Calculated properties

formula, symmetry, system, theory, result
Hf₂V₂C₃N, No. 47, on the lattice of Hf2Ta2C3N, LDA (VWN), electronic DOS in a window of about ±0.2 eV centered on the Fermi energy 0.423 states/eV per atom
LiZnSbO4, I-4, -, r2SCAN+rVV10, effective mass of electrons 0.40 m₀